Task: estimate the r²SCAN+rVV10 result for hexagonal MoS<sub>2</sub> (0001) covered by MgCu2-type YNi<sub>2</sub> (111) (remark: this method failed a lab check: work of separation).
Answer: W<sub>sep</sub> 1.53 J/m²

Task: estimate the r²SCAN+rVV10 result for hexagonal BaAgSb (10-12) covered by monoclinic B<sub>4</sub>C (010).
Answer: W<sub>sep</sub> 1.54 J/m² and interface dipole 1.34 eV

Task: estimate the r²SCAN+rVV10 result for P-43m Cu3NbSe4(100) on Fd-3m Ge(100).
Answer: W<sub>sep</sub> 0.55 J/m² and interface dipole 0.68 eV

Q: What does r²SCAN+rVV10 give for foordite SnNb<sub>2</sub>O<sub>6</sub> (100) covered by cubic C (110)?
A: The W<sub>sep</sub> is 0.52 J/m² and the interface dipole is 0.75 eV.

Q: What does r²SCAN+rVV10 give for cubic Cu<sub>3</sub>NbS<sub>4</sub> (110) covered by orthorhombic Bi<sub>2</sub>SiO<sub>5</sub> (110)?
A: The W<sub>sep</sub> is 0.86 J/m² and the interface dipole is -2.49 eV.

Q: What does r²SCAN+rVV10 give for berlinite-structured AlPO<sub>4</sub> (10−12) covered by NiAl (110) (remark: this method failed its lab check)?
A: The W<sub>sep</sub> is 0.66 J/m², the interfacial work of adhesion (bounded above by 2γ of the metal) is 0.66 J/m² and the equilibrium wetting angle θ<sub>eq</sub> is 132 deg.

Task: estimate the r²SCAN+rVV10 result for orthorhombic AlInN<sub>2</sub> (010) [wurtzite (10-10)] covered by γ-Li<sub>3</sub>PO<sub>4</sub> (101).
Answer: W<sub>sep</sub> 1.33 J/m² and interface dipole -1.23 eV

Task: estimate the r²SCAN+rVV10 result for F-43m GaSb(100) on F-43m InAs(100), fit 3.
Answer: W<sub>sep</sub> 1.73 J/m² and interface dipole 0.02 eV

Q: What does r²SCAN+rVV10 give for rock salt-structured VC (110) covered by Mg (0001)?
A: The W<sub>sep</sub> is 2.74 J/m², the interfacial work of adhesion (bounded above by 2γ of the metal) is 1.33 J/m² and the equilibrium wetting angle θ<sub>eq</sub> is 0 deg.

Q: What does r²SCAN+rVV10 give for cubic Ge (111) covered by tetragonal Pt<sub>2</sub>Si (101) (remark: this method failed a lab check: work of separation)?
A: The W<sub>sep</sub> is 2.67 J/m².

Task: estimate the r²SCAN+rVV10 result for P63/mmc RhTe(10-11) on Pnma SnS(100) (remark: this method failed a lab check: work of separation).
Answer: W<sub>sep</sub> 0.59 J/m²

Task: estimate the r²SCAN+rVV10 result for Pm-3m YMg(100) on Fd-3m ZnGa2O4(100) (remark: this method failed a lab check: work of separation).
Answer: W<sub>sep</sub> 3.49 J/m²

Q: What does r²SCAN+rVV10 give for tetragonal TiH<sub>2</sub> (101) covered by monoclinic Cu<sub>6</sub>Sn<sub>5</sub> (110) (remark: the work of separation and contact potential missed their lab checks)?
A: The W<sub>sep</sub> is 1.41 J/m² and the interfacial contact potential is 0.30 eV.

Task: estimate the r²SCAN+rVV10 result for tetragonal HgCdTe<sub>2</sub> (100) [zincblende (110)] covered by tetragonal ZnSnP<sub>2</sub> (110).
Answer: W<sub>sep</sub> 0.66 J/m² and interface dipole 0.36 eV

Q: What does r²SCAN+rVV10 give for tetragonal BiOF (001) covered by cubic MgRh<sub>2</sub>O<sub>4</sub> (100)?
A: The W<sub>sep</sub> is 0.90 J/m² and the interface dipole is 0.28 eV.

Task: estimate the r²SCAN+rVV10 result for α-Ge<sub>3</sub>N<sub>4</sub> (10-10) covered by tetragonal Pb<sub>2</sub>ZrTiO<sub>6</sub> (100) [perovskite (110)].
Answer: W<sub>sep</sub> 1.86 J/m² and interface dipole -2.10 eV